* MoPd12Sn3 (P4/mmm, no. 123), antimony substituting for tin (site 1 of 2), 1 out of 6: r²SCAN N(E) within ~0.4 eV of E_F 0.463 states/eV per atom, spin polarisation near the Fermi level 27.34 %, total magnetization of the cell 2.889 Bohr magnetons, highest spin magnetic moment among all atomic sites 1.246 Bohr magnetons
* Cs2PdI2Cl4 (I4/mmm, no. 139), neutral cesium monovacancy, 36-site supercell: r²SCAN calculated largest eigenvalue gap in the neighborhood of the Fermi level 1.055 eV, calculated HOMO-LUMO energy gap ΔE_HL 0.000 eV
* IrNiSi (F-43m, no. 216), antimony substituting for silicon, 1 out of 8: HSE substitutional energy 2.16 eV
* SnPtSe4 (P-3m1), neutral Pt-on-Se antisite (next to 3 Sn), 24-atom cell, from the pure elements: optB88-vdW (remark: doubtful: it includes the strain energy of another functional's geometry) E_f 0.85 eV
* Cd6S2Se3Te (P3m1), neutral Se interstitial, 48-atom cell, from the pure elements: GGA-PBEsol E_f 1.40 eV
* inverse Heusler Fe2CoGe (110), t_film = 4.0 Å: HSE (remark: doubtful) work function φ 4.47 eV
* Ta2W3S5Se5 (Cm, no. 8), tellurium substituting for selenium (site 1 of 5), 1 out of 15: r2SCAN+D3(BJ) cell parameter a 12.83 angstrom, lattice constant b 3.304 angstrom, c lattice constant 14.94 angstrom, mean dopant-site bond length (CN = 3) 2.705 angstrom, per-atom volume change ΔV/V_0 1.046 %
* VWMoGe6 (100) (Fmm2, no. 42), t_film = 9.3 Å: GGA-PBEsol surface energy 1.91 J m-2
* MgCd3STe3 (R3m, no. 160): GGA-PBEsol compression modulus 43 GPa
* Zr3GaN2 (P63/mmc, no. 194), phosphorus substituting for nitrogen, 1 out of 12: r²SCAN N(E) within ~0.4 eV of E_F 0.401 states/eV per atom
* B2 ZrCo (Pm-3m, no. 221), neutral cobalt monovacancy, 32-site supercell: PBEsol+DMFT (remark: not the ground state) largest persistent d-electron local moment in the paramagnet 0.731 Bohr magnetons, largest instantaneous d-shell moment m_inst 1.561 Bohr magnetons
* SrPtCuZn (R3m, no. 160), mercury substituting for zinc, 1 out of 8: HSE12s (remark: doubtful) N(E) within ~0.4 eV of E_F 0.325 states/eV per atom
* La4Zn4Si3Ge (Imm2): MGGAC N(E) within ~0.4 eV of E_F 0.563 states/eV per atom
* MnFe2PdNi2 (110) (P4mm, no. 99), t_film = 5.5 Å: MACE-MPA-0 (machine-learned potential) surface energy 1.84 J m-2
* Y2PtSi (001) (P21/m, no. 11), t_film = 7.3 Å: HSE (remark: doubtful) N(E) within ~0.2 eV of E_F 0.193 states/eV per atom
* MgGa2GeN4 (Amm2, no. 38): mTASK median optical transition energy 9.013 eV
* scheelite-type BaMoO4 (I41/a, no. 88), gold substituting for molybdenum, 1 out of 4: rMS-RPBEl total magnetization of the cell 3 Bohr magnetons, highest spin magnetic moment among all atomic sites 0.612 Bohr magnetons
* Mg3Al2GeO8 (Cm, no. 8), neutral aluminum-on-magnesium antisite (site 3 of 3), 28-atom supercell, elemental reference states: MACE-MPA-0 (machine-learned potential) (remark: doubtful: it relaxed to a cell whose proportions differ from the given one's by over 8%) E_f 0.17 eV
* mohite (Cu2SnS3): HSE calculated largest eigenvalue gap in the neighborhood of the Fermi level 0.776 eV, calculated HOMO-LUMO energy gap ΔE_HL 0.776 eV
* Ba3As2Sb (P-62m, no. 189): r²SCAN formation energy -1.26 eV atom⁻¹
* Ba5Ga (110) (P4/mmm, no. 123), t_film = 11.7 Å: HSE calculated band-gap energy 0.00 eV
* CaMg2Cu4, (100) film, about 8 Å thick, orientation given in the ordered crystal's axes, with nickel in place of the outermost copper: HSE calculated band-gap energy 0.00 eV
* Sn4S3Se5 (P3m1), P substituting for Se (site 2 of 5), 1 in 15: rev-vdW-DF2 (remark: doubtful) calculated largest eigenvalue gap in the neighborhood of the Fermi level 0.220 eV
* ZrSHCl (R3m, no. 160), sheet, 2-layer: mBEEF (remark: doubtful) CBM depth below vacuum 6.03 eV
* MgScRhPt (F-43m, no. 216): r²SCAN cell parameter a 6.350 angstrom
* VPd2NiGe2 (001) (P-4m2, no. 115), t_film = 13.3 Å: r²SCAN (remark: doubtful: it includes the strain energy of another functional's geometry) surface energy 0.87 J m-2
* NiCuS4 (C2/c, no. 15): HSE N(E) within ~0.4 eV of E_F 0.341 states/eV per atom
* CdI2-type ZrTe2, lead substituting for zirconium, dopant: Pb, 11.1%: r2SCAN+rVV10 N(E) within ~0.4 eV of E_F 0.331 states/eV per atom
* IrAl5 (I4/mcm), neutral H interstitial, 24-atom cell, Ir-rich: r2SCAN-L (remark: doubtful: it includes the strain energy of another functional's geometry) E_f 0.08 eV
* Cu3AsSe4 (I-42m), Cr substituting for As, 1 in 4: PET-OMat-S (machine-learned potential) substitutional energy -0.58 eV
* ScWN3 (P21/m), (001) surface, 15.0 Å film: HSE calculated direct gap E_g,dir 2.910 eV
* CsRbK2Ca4Sb4 (I4mm, no. 107): AK13 (remark: doubtful) harmonic mean of the directional hole effective masses 4.908 m_0